{"compound": "rhombohedral SbPoI", "space_group": "R3m, no. 160", "method": "HSE06 with spin-orbit coupling", "HSE06 overall share of valence-band-edge spins along a single axis [%]": 50, "HSE06 VBM valley splitting [meV]": 0.000}
{"compound": "hexagonal Ba2PtH4", "space_group": "P-6m2, no. 187", "method": "HSE06 with spin-orbit coupling", "HSE06 overall share of valence-band-edge spins along a single axis [%]": 99, "HSE06 VBM valley splitting [meV]": 0.000}